Simulation summary

The reaction C2H2N3* + H* → triazole at a full inhibitor layer of 1,2,4-triazole (bound by triazole + NH2* → C2H2N3* + NH3; 3.4 per nm²) on a-Si3N4 with 4.3 NH2/nm² and 4.3 NH/nm² (1.16 nm² cell) was studied in HSE06-D3(BJ)//r2SCAN+rVV10 (remark: r2SCAN+rVV10 missed its lab check on layers' densities and losses; its edge-sharing tetrahedra may be unusually reactive; one patch of a glass that a learned potential made; the slab has a lower form), where its reaction energy with products adsorbed equals 1.74 eV, its ΔE_r (gaseous product desorbed) equals 3.88 eV and its energy required to desorb the gaseous product equals 2.13 eV.
cyclo[CCCCHCHCH](ads) → CCHCHCHCC(ads) on Mo(321) was studied in rev-vdW-DF2 (remark: not checked against measurements), where its reaction energy relative to isolated adsorbed species, without coadsorbate interactions equals -0.93 eV.
AlCl3F(ads) → AlCl3(ads) + F(ads) on Al-terminated Al3Ti(110) was studied in optB88-vdW//rev-vdW-DF2 (remark: this method puts whole depositions too far uphill), where its reaction energy relative to isolated adsorbed species, without coadsorbate interactions equals -0.03 eV.
Within harmonic transition-state theory on r2SCAN+rVV10//rev-vdW-DF2, the dissociation step *RuO(C2H5)F3 → *RuOF3 + *C2H5 on the (0001) facet of Ru (remark: the same calculation in rev-vdW-DF2 missed its lab check on barriers; further bonds break past the saddle) is found to have a log10 k_fwd (s⁻¹) at 200 °C of 6.9, a log10 k_fwd (s⁻¹) at 300 °C of 8.0, a log10 k_fwd (s⁻¹) at 400 °C of 8.8 and a log10 of the reverse rate coefficient in s⁻¹ per surface site at 300 °C, for unit coverages of the reacting species of 5.7.